DFT (PBEsol) predicts that BaPbHfZrO6 in Pmmm (remark: doubtful: the cell and its end members may not have kept one structure) has an energy of mixing from BaPbHf2O6 and BaPbZr2O6 in the P4/mmm structure of 0.182 meV/atom.